First-principles data

The (110) facet of CaMgYZn (F4̄3m) (10.4 Å film) was studied in r²SCAN, where its density of states within about 0.2 eV of the Fermi level equals 0.756 states/eV per atom.
Within r2SCAN+D3(BJ), the (100) facet of CaPd₂PAs (I4mm) (6.3 Å film) is found to have a density of states within about 0.2 eV of the Fermi level of 0.362 states/eV per atom.
Within r²SCAN, the (001) surface of ZrTiSi (I4/mmm) (22.0 Å film) is found to have a density of states within about 0.2 eV of the Fermi level of 1.007 states/eV per atom.
Pt2Ni3Al5 (P4/mmm) was studied in HSE, where its density of states within about 0.2 eV of the Fermi level equals 0.294 states/eV per atom.
W3Cr (Fm-3m) was studied in r2SCAN+rVV10, where its density of states within about 0.2 eV of the Fermi level equals 0.434 states/eV per atom and its mean Fermi velocity equals 4.429 10⁵ m/s.
A (100) surface slab of Sr₂Pd₂Ga (about 10 Å thick (on the ordered crystal's own axes), with Eu for the outermost Sr) was studied in GGA-PBEsol (remark: doubtful), where its density of states within about 0.2 eV of the Fermi level equals 1.210 states/eV per atom.
Within optB88-vdW, the (110) facet of HfTi₃Si₄ (Pmc2₁) (8.3 Å film) is found to have a density of states within about 0.2 eV of the Fermi level of 0.756 states/eV per atom.
Within GGA-PBEsol, the (010) facet of Nb₂CuSi₂ (Immm) (12.9 Å film) is found to have a density of states within about 0.2 eV of the Fermi level of 0.570 states/eV per atom.
Within HSE, the (10-10) surface of YPo (Fm-3m) (6.3 Å film) is found to have a density of states within about 0.2 eV of the Fermi level of 0.616 states/eV per atom.
The (010) facet of SrPtCuAl₅ (Imm2) (18.2 Å film) was studied in rev-vdW-DF2, where its density of states within about 0.2 eV of the Fermi level equals 0.310 states/eV per atom.
Within r²SCAN, the (110) facet of ScAu₂Zn (Fm3̄m) (9.2 Å film) (remark: doubtful) is found to have a density of states within about 0.2 eV of the Fermi level of 0.512 states/eV per atom.
A (100) surface slab of La₃Ir (about 11 Å thick, with Y for the outermost La) was studied in vdW-DF-C09, where its density of states within about 0.2 eV of the Fermi level equals 1.228 states/eV per atom.
Within r2SCAN+SOC, the (112̄0) facet of BaSrPtZn (R3m) (6.7 Å film) is found to have a density of states within about 0.2 eV of the Fermi level of 0.629 states/eV per atom.
Sc₃PtGa₅ (P6̄2m) was studied in r²SCAN, where its density of states within about 0.2 eV of the Fermi level equals 0.228 states/eV per atom.
Within r²SCAN, a (112̄0) surface slab of BaPdAs (about 9 Å thick) is found to have a density of states within about 0.2 eV of the Fermi level of 0.696 states/eV per atom.
Within r2SCAN+SOC, the (001) facet of LaZr₈ (I4/mmm) (4.5 Å film) (remark: doubtful) is found to have a density of states within about 0.2 eV of the Fermi level of 1.099 states/eV per atom.
The (100) facet of YRh₂Zn₂ (P4/mbm) (7.2 Å film) was studied in r²SCAN, where its density of states within about 0.2 eV of the Fermi level equals 0.462 states/eV per atom.
Within SOGGA, the (110) facet of TiMnAl₂ (P4/mmm) (7.8 Å film) is found to have a density of states within about 0.2 eV of the Fermi level of 0.972 states/eV per atom, a spin polarisation near the Fermi level of -19.27 % and a largest spin moment on one atom of 3.335 μB.
Within DFT-LDA, the (110) facet of ScHfRhZn (P4mm) (6.9 Å film) is found to have a density of states within about 0.2 eV of the Fermi level of 0.772 states/eV per atom.
Within BLYP, the (100) surface of Zr2InAl (I-4m2) (6.2 Å film) is found to have a density of states within about 0.2 eV of the Fermi level of 0.988 states/eV per atom.
Within r²SCAN, the (112̄0) facet of Mg₆Pd₂Cu (P3̄m1) (4.6 Å film) is found to have a density of states within about 0.2 eV of the Fermi level of 0.505 states/eV per atom.
Within r²SCAN, the (101) facet of NbCo₃Al₂ (P4/mmm) (10.6 Å film) is found to have a density of states within about 0.2 eV of the Fermi level of 0.594 states/eV per atom.
The (110) facet of Hg2CuTi-type Mn₂CoGe (4.0 Å film) was studied in GGA-PBEsol, where its density of states within about 0.2 eV of the Fermi level equals 0.775 states/eV per atom and its largest spin moment on one atom equals 3.669 μB.
Within GGA-PBEsol, the (110) surface of Pd2AuCu3 (P4/mmm) (6.4 Å film) is found to have a density of states within about 0.2 eV of the Fermi level of 0.390 states/eV per atom.
Within r²SCAN, the (001) facet of ZrTiAg (P4/nmm) (9.3 Å film) is found to have a density of states within about 0.2 eV of the Fermi level of 1.150 states/eV per atom.
Within HSE, the (100) facet of Ru₄Ni₃ (C2/m) (8.5 Å film) is found to have a density of states within about 0.2 eV of the Fermi level of 0.882 states/eV per atom.
Within GAM, the (111) facet of Mg₂Sc₆N (Fm3̄m) (20.9 Å film) is found to have a density of states within about 0.2 eV of the Fermi level of 1.178 states/eV per atom.
A (0001) surface slab of FeCo₄ (about 8 Å thick ({111} on the underlying cubic axes), with Pt for the outermost Co) was studied in vdW-DF2, where its density of states within about 0.2 eV of the Fermi level equals 0.957 states/eV per atom, its spin polarisation near the Fermi level equals -43.59 % and its largest spin moment on one atom equals 2.589 μB.
LuPb₂ (I4/mmm) was studied in MS-B86bl, where its density of states within about 0.2 eV of the Fermi level equals 0.857 states/eV per atom and its mean Fermi velocity equals 6.557 10⁵ m/s.
Within PBEsol+SOC, the (110) facet of Fe₄Pt₃Ni (P4/mmm) (3.8 Å film) is found to have a density of states within about 0.2 eV of the Fermi level of 1.064 states/eV per atom, a largest spin moment on one atom of 3.013 μB and a largest orbital moment on one atom, in size of 0.079 μB.
The (010) facet of CaMg₂Rh (Pnma) (3.9 Å film) was studied in GGA-PBEsol, where its density of states within about 0.2 eV of the Fermi level equals 0.452 states/eV per atom.
Within HSE, a (001) surface slab of ScGaAl (about 8 Å thick (on the ordered crystal's own axes), with Cd for the outermost Ga) is found to have a density of states within about 0.2 eV of the Fermi level of 0.600 states/eV per atom.